Formula	System	Theory	Remark	Transition-state energy relative to that on the clean surface, both referenced to the gas phase [eV]
H$_2$_ad → 2 H_ad on Mo(321) with a preadsorbed Si layer of 16.2 atoms nm⁻²	1.11 nm² cell	r²SCAN+rVV10//rev-vdW-DF2	the same calculation in rev-vdW-DF2 missed its lab check on clean surfaces' barriers; it binds differently on the clean surface	1.10
reaction Ru(PhEt)(chd)* + O* → Ru(cyclo[CH2CHCHCHCHCH])(PhEt)* + OH* on Ru(0001) precovered with 5.0 O per nm²	1.59 nm² cell, PhEt: ethylbenzene, chd: 1,3-cyclohexadiene	rev-vdW-DF2	this method missed its lab check on clean surfaces' barriers; the clean surface's cell may differ in width	0.68